Computed values

Formula, Space group, Functional, K0 [GPa]
AgCuSn, "I4/mmm, no. 139", PBEsol, 90
Sn3Si5, R3, SevenNet-0 (machine-learned potential), 48